Compound  Case  Method  Ir–Cl Wiberg bond index (min)  WBI_max(Ir–Cl)  WBI for the Ir–O_water bond
[IrCl₄(H₂O)₂] species in an aqueous medium  doublet state, octahedral geometry  ωB97M-V/SMD//B3LYP-D4 with no outer waters  0.63  0.70  0.29